| crystal | symmetry | method | remark | enthalpy of mixing ΔH_mix from the P2/c end members TiCl4 and TiBr4 [meV/atom] |
|---|---|---|---|---|
| TiBr3Cl | P2, monoclinic | HSE06 | doubtful: it includes the strain energy of another functional's geometry | 2.491 |